Calculated properties

a free-standing (111) film of 5 cation layers cut from polar orthorhombic (Pca21) Hf0.5Zr0.5O2, polar axis c, Hf and Zr in alternate planes, 1×2 cell, with 1 × (O²⁻ added on the positive face and O²⁻ taken off on the negative face) per 91 Å² cell; one-shot HSE06 on r2SCAN+rVV10 orbitals and geometries (remark: not checked against measurements; the k-mesh can miss a band edge); electron affinity χ of the positively poled surface, referenced to the bulk conduction band minimum 2.30 eV; electron affinity from the bulk CBM at the negative polar surface 2.04 eV
unsupported (001) nanosheet comprising 12 cationic layers of m-ZrO2 (P21/c), pristine surface; one-shot HSE06 on r2SCAN+rVV10 orbitals and geometries (remark: not checked against measurements; the k-mesh can miss a band edge); electron affinity measured from the bulk EC to the mean of the two surface vacuum levels 2.99 eV
a free-standing (110) film of 3 cation layers cut from polar orthorhombic (Pmn21) HfO2, indexed on a 3.4 × 5.1 × 3.8 Å cell, bare; one-shot HSE06 on r2SCAN+rVV10 orbitals and geometries (remark: not checked against measurements; the k-mesh can miss a band edge); electron affinity measured from the bulk EC to the mean of the two surface vacuum levels 2.39 eV